Calculated properties

Calculations on cubic PtNiSi (#216) (at a pressure of 20 GPa) with PBE yield a density of states within about 0.2 eV of the Fermi level of 0.559 states/eV per atom and a mean Fermi velocity of 7.122 10⁵ m/s.
Calculations on orthorhombic Ag2CuSn (#31) (at a pressure of 5 GPa) with LDA yield a density of states within about 0.2 eV of the Fermi level of 0.246 states/eV per atom.
With PW91, we obtain for hexagonal TiNbC2 (#187) a density of states within about 0.2 eV of the Fermi level of 0.666 states/eV per atom and a mean Fermi velocity of 2.824 10⁵ m/s.
Calculations on trigonal NbBiI (#156) with PBEsol yield a density of states within about 0.2 eV of the Fermi level of 1.101 states/eV per atom and a mean Fermi velocity of 2.619 10⁵ m/s.